DFT results

LDA gives CsRbK2OI2 (space group I4mm) a hole conductivity effective mass (directional harmonic mean) of 1.514 m0, a VRH shear modulus G of 6.17 GPa, a polycrystalline Young's modulus (Hill) of 16.61 GPa, a C11 of 36.45 GPa and a C12 of 14.61 GPa.

r2SCAN gives Mg4CdZnSe6 (space group P2/m) a hole conductivity effective mass (directional harmonic mean) of 0.948 m0.

EV93 gives LiZnPO4 (space group I-4) a hole conductivity effective mass (directional harmonic mean) of 2.913 m0.

PBEsol gives Mg2BeHgZn2TeS5 (space group P1) (remark: doubtful) a hole conductivity effective mass (directional harmonic mean) of 0.836 m0.